PdPtGe [I-4m2], (100) facet, thickness t = 9.9 Å / rVV10 (remark: doubtful: it includes the strain energy of another functional's geometry) / surface formation energy 1.29 J/m²
Ru4PdSi5 [P4/mmm], (101) facet, thickness t = 11.4 Å / DFT (PBEsol) / work function Φ 4.87 eV
FeNbO4 (iron orthoniobate) [C2/m], point defect N(O) (site 2 of 4), 1/24 substitution / r2SCAN+rVV10 (remark: not the ground state) / net magnetic moment of the simulation cell (spin only) 29 μB / largest local magnetic moment (spin contribution) 4.020 μB
FeCo2PdB4 [P-1] / DFT (r2SCAN) (remark: doubtful: it includes the strain energy of another functional's geometry) / formation enthalpy -0.11 eV/atom